Computed values

formula, case, method, remark, out-of-plane polar cation-anion offset in cation plane 1 [Å], out-of-plane polar cation-anion offset in cation plane 2 [Å], out-of-plane polar cation-anion offset in cation plane 3 [Å], out-of-plane polar cation-anion offset in cation plane 4 [Å], out-of-plane polar cation-anion offset in cation plane 5 [Å], out-of-plane polar cation-anion offset in cation plane 6 [Å]
Ir(001)/P4mm-PbZr0.5Ti0.5O3(001)/Ir(001) junction in short circuit, "16 cation planes thick, ending in (Zr,Ti)O2 below and PbO above, ordered alloy, fcc Ir strained to fit the film, abrupt single-domain model, polarized toward the top interface, planes counted from the interface that the polarization points away from", r2SCAN+rVV10, not checked against measurements, 0.31, 0.48, 0.37, 0.50, 0.37, 0.50
wurtzite-phase AlN(0001) film with top and bottom WSi2(110) electrodes shorted together, "8 cation planes thick, tetragonal WSi2 strained to fit the film, abrupt single-domain model, polarized from bottom to top, with one N vacancy in the outermost layer at the bottom interface, one per 75 Å², neutral cell, planes counted from the interface that the polarization points away from", r2SCAN+rVV10, not checked against measurements; an electrode reconstructed, 0.56, 0.59, 0.60, 0.60, 0.60, 0.60
wurtzite-phase AlN(0001) film with top and bottom TaC(110) electrodes shorted together, "8 cation layers thick, TaC (NaCl structure) strained to the film's in-plane lattice, single-domain state, abrupt interfaces, layer 1 on the negative bound-charge side", r2SCAN+rVV10, not checked against measurements; an electrode reconstructed, 0.58, 0.58, 0.59, 0.59, 0.59, 0.59
a shorted capacitor of wurtzite Al0.67Sc0.33N (0001) between Mo(110) electrodes, "8 cation planes thick, ordered alloy with zigzag chains of the rarer cation, bcc Mo strained to fit the film, single domain, with Si in place of all the outermost cations at its top interface, polarized toward the top interface, planes counted from the interface that the polarization points away from", r2SCAN+rVV10, not checked against measurements, 0.56, 0.53, 0.53, 0.54, 0.53, 0.53
short-circuited TiN(111)/Al0.67Sc0.33N(0001)/TiN(111) capacitor with a wurtzite film and Ti-terminated electrodes, "8 cation planes thick, ordered alloy with zigzag chains of the rarer cation, rock-salt TiN strained to fit the film, single domain, with In in place of all the outermost cations at its top interface, polarized toward the top interface, planes counted from the interface that the polarization points away from", r2SCAN+rVV10, not checked against measurements; the electrode is strained by up to 5.6%; an interface reacted, 0.62, 0.51, 0.52, 0.52, 0.52, 0.51
"capacitor stack at 0 V (film: wurtzite Zn0.67Mg0.33O (0001), both electrodes: Ti (0001))", "8 cation layers, zigzag-chain ordered alloy, hcp Ti lattice-matched to the film, monodomain, layer 1 at the interface at the tail of P", r2SCAN+rVV10, not checked against measurements; an electrode reconstructed; an interface reacted, 2.50, 0.61, 0.62, 0.62, 0.61, 0.61
a shorted capacitor of wurtzite Al0.67Sc0.33N (0001) between Al(111) electrodes, "8 cation planes thick, ordered alloy with zigzag chains of the rarer cation, fcc Al strained to fit the film, abrupt single-domain model, polarized from bottom to top, with one N moved from the film's outermost layer into the electrode at the bottom interface, one per 55 Å², neutral cell, planes counted from the interface that the polarization points away from", r2SCAN+rVV10, not checked against measurements; an electrode reconstructed, 0.46, 0.51, 0.52, 0.51, 0.51, 0.51
"thin-film GaN(0001) capacitor (wurtzite phase, RuO2-terminated SrRuO3(001) electrodes, short-circuited)", "8 cation planes thick, cubic perovskite SrRuO3 strained to fit the film, single domain, planes counted from the interface that the polarization points away from", r2SCAN+rVV10, not checked against measurements; an electrode reconstructed; an interface reacted, 0.74, 0.61, 0.62, 0.62, 0.62, 0.62
polar o-phase (Pca21) Hf0.5Zr0.5O2 (111) layer between two grounded Ir (111) contacts, "6 cation planes thick, ordered alloy, fcc Ir strained to fit the film, abrupt single-domain model, polarization counted from cubic fluorite, polarized from bottom to top, with one O vacancy just above cation plane 5 from the bottom (by its place in the cubic fluorite), on a site that is fourfold in the bulk, one per 45 Å², neutral cell, planes counted from the interface that the polarization points away from", r2SCAN+rVV10, not checked against measurements, 0.08, 0.14, 0.13, 0.15, 0.13, 0.47
a shorted capacitor of wurtzite Al0.67Sc0.33N (0001) between Pt(111) electrodes, "8 cation planes thick, ordered alloy with zigzag chains of the rarer cation, fcc Pt strained to fit the film, abrupt single-domain model, with W in place of the metal of the electrode's first plane at its top interface, polarized toward the top interface, planes counted from the interface that the polarization points away from", r2SCAN+rVV10, not checked against measurements; an electrode reconstructed, 0.43, 0.50, 0.50, 0.49, 0.50, 0.49